With PET-OMAD-S (machine-learned potential), we obtain for CN2Sc6 (space group C2/m, #12) a heat of formation of -1.12 eV/atom.
With r2SCAN meta-GGA, we obtain for InGa2Al2B3P8 (space group P2) a heat of formation of -0.30 eV/atom.
Calculations on Pb4Se4Sn3Te4Zn (space group C2/m, #12) with DFT (PBEsol) yield a heat of formation of -0.34 eV/atom.
Calculations on Mn2Hf2ZrS8 (space group C2) with DFT (PBEsol) yield a heat of formation of -1.22 eV/atom.